First-principles data

Q: What does r2SCAN molecular dynamics give for one impact of a neutral 6.8 eV Xe atom on bare Pt(111) (incident at 45° from the normal, on a line that passes 1.17 Å from Pt at the top and 1.94 Å from Pt at the top, slab at 0 K, depths below the host's highest atom, negative above it) (remark: one trajectory, not a mean)?
A: The increase in potential energy at t = 119.8 fs is 3.05 eV, the increase in potential energy at t = 143.7 fs is 1.85 eV, the increase in potential energy at t = 201.3 fs is 1.74 eV, the increase in potential energy at t = 256.4 fs is 1.77 eV, the increase in potential energy at t = 284.1 fs is 1.69 eV and the increase in potential energy at t = 339.7 fs is 1.13 eV.

Q: What does r2SCAN molecular dynamics give for the recoil ejection of SiF from the surface of surface formed when 3.4 F atoms per nm² are added to clean Si(100) with p(2×2) dimer buckling (kick along the outward normal to the group SiF as a whole, which has 3 Si-Si bonds to the surface and whose Si lies 1.52 Å below the highest atom, 1.18 nm² cell at 0 K, one trajectory after a recoil of 8.549 eV)?
A: The increase in potential energy at t = 8.97 fs is 0.99 eV, the increase in potential energy at t = 18.73 fs is 2.94 eV, the increase in potential energy at t = 30.37 fs is 4.66 eV, the increase in potential energy at t = 45.29 fs is 5.23 eV, the increase in potential energy at t = 64.11 fs is 5.56 eV and the increase in potential energy at t = 82.23 fs is 6.14 eV.

Task: estimate the r2SCAN molecular dynamics result for the recoil ejection of CuCl from the surface of initially clean Cu(110) with 1.4 Cl atoms added per nm² (kick along the outward normal to the group CuCl as a whole with ligands that it shared with its neighbours, which has 7 Cu-Cu and 1 Cl-Cu bonds to the surface and whose Cu lies 1.83 Å below the highest atom, 0.72 nm² cell at 0 K, one trajectory after a recoil of 4.452 eV).
Answer: increase in potential energy at t = 20.61 fs 0.74 eV, increase in potential energy at t = 37.28 fs 1.48 eV, increase in potential energy at t = 63.94 fs 2.44 eV, increase in potential energy at t = 90.71 fs 3.07 eV, increase in potential energy at t = 130.9 fs 3.64 eV and increase in potential energy at t = 184.48 fs 3.86 eV

Task: estimate the r2SCAN molecular dynamics result for the recoil ejection of W from the surface of bare W(110) (kick along the outward normal to the W atom, which has 10 W-W bonds to the surface and is outermost, 0.85 nm² cell at 0 K, one trajectory after a recoil of 11.18 eV).
Answer: increase in potential energy at t = 159.03 fs 9.58 eV, increase in potential energy at t = 207.03 fs 9.81 eV and increase in potential energy at t = 261.03 fs 10.15 eV

Q: What does r2SCAN molecular dynamics give for the recoil ejection of GeH from the surface of (2×1)-reconstructed Si₀.₅Ge₀.₅(100) surface with every dimer atom capped by a single H (kick along the outward normal to the group GeH as a whole, which has 2 Ge-Ge and 1 Ge-Si bonds to the surface and whose Ge lies 1.45 Å below the highest atom, 1.22 nm² cell at 0 K, one trajectory after a recoil of 8.735 eV)?
A: The increase in potential energy at t = 118.23 fs is 6.12 eV, the increase in potential energy at t = 149.83 fs is 6.34 eV and the increase in potential energy at t = 194.9 fs is 6.51 eV.

Q: What does r2SCAN molecular dynamics give for one impact of a neutral 50 eV Ar atom on fluorinated monoclinic HfO₂(1̄11) at a coverage of 18.3 F nm⁻² (incident along the normal, on a line that passes 1.14 Å from F 1.0 Å above the top and 1.30 Å from Hf 0.5 Å below the top, slab at 0 K, depths below the host's highest atom, negative above it) (remark: one trajectory, not a mean)?
A: The increase in potential energy at t = 0.6 fs is -0.02 eV, the increase in potential energy at t = 4.6 fs is 0.07 eV, the increase in potential energy at t = 8.7 fs is 0.99 eV, the increase in potential energy at t = 12.9 fs is 5.47 eV, the increase in potential energy at t = 17.4 fs is 9.30 eV and the increase in potential energy at t = 22.4 fs is 11.45 eV.

Task: estimate the r2SCAN molecular dynamics result for one impact of a neutral 25 eV Ar atom on rearranged form of amorphous SiO2 with F (incident along the normal, on a line that passes 0.56 Å from F 1.4 Å below the top and 0.92 Å from Si 2.3 Å below the top, slab at 0 K, depths below the host's highest atom, negative above it) (remark: the total energy wasn't well conserved; one trajectory, not a mean; a learned potential made the glass).
Answer: increase in potential energy at t = 67.3 fs 15.24 eV, increase in potential energy at t = 164.5 fs 12.35 eV, increase in potential energy at t = 271 fs 9.61 eV, increase in potential energy at t = 379.7 fs 9.33 eV, increase in potential energy at t = 487.6 fs 7.76 eV and increase in potential energy at t = 529.6 fs 7.13 eV

Task: estimate the r2SCAN molecular dynamics result for one impact of a neutral 5 eV Ar atom on graphite(0001) (incident at 45° from the normal, on a line that passes 1.47 Å from C at the top and 0.92 Å from C at the top, slab at 0 K, depths below the host's highest atom, negative above it) (remark: the total energy wasn't well conserved; one trajectory, not a mean).
Answer: increase in potential energy at t = 1.3 fs -0.03 eV, increase in potential energy at t = 15.6 fs 0.05 eV, increase in potential energy at t = 28.6 fs 0.47 eV, increase in potential energy at t = 44.2 fs 1.65 eV, increase in potential energy at t = 49.4 fs 1.86 eV and increase in potential energy at t = 62.4 fs 1.76 eV